Calculated properties

Q: What does r2SCAN ΔSCF give for an In atom (with a share of the trapped electrons; neighbours O at 2.13, 2.20, 2.29 and 2.33 Å; nearest metal Zn at 2.66 Å; 1.62 Å from the defect) at an O vacancy (charge 0; the missing O was bonded to 1 In, 2 Ga and 1 Zn; nearest metals In at 1.6 Å, Zn at 2.0 Å, Ga at 2.3 Å, Ga at 2.5 Å and Ga at 2.8 Å) in amorphous InGaZnO4 (remark: not checked against measurements; a learned potential made the glass)?
A: The core-level In 3d binding-energy shift (relative to its element's mean in the defect-free film) is -0.59 eV.

Task: estimate the r2SCAN ΔSCF on r2SCAN+rVV10 geometries result for an N atom (bonded to 2 C and Si, and to Si of the surface) of intact adsorbed SiMe2(NMe2)2 on dehydrated amorphous SiO₂ surface exposing strained silicon atoms and bearing 1.4 free OH groups per square nanometer (adsorbed at a surface density of 0.69 × 10¹⁴ per cm²) (remark: its lab check passed, but had no case like this; one small patch, and a learned potential made the glass; the surface is metastable, as it has a lower form).
Answer: core-level N 1s binding energy (from the vacuum level of the adsorbate-free surface, calibrated to one measured line) 406.06 eV